formula; space group; system; method; wavenumber of the lowest-lying optical phonon at the Brillouin zone centre (negative if imaginary) [cm⁻¹]
1T-Li2MnO2; -; uniaxial strain ε = +1.5% along [0001]; DFT-PBEsol; 153.3
HfScAuGa; F-43m; -; PET-OMat-S (machine-learned potential); 53.31
AlGa2O6Sc; R3, #146; -; MACE-MPA-0 (machine-learned potential); 157.8
AuCTi3; Pm-3m, #221; -; DFT-PBE; 120.8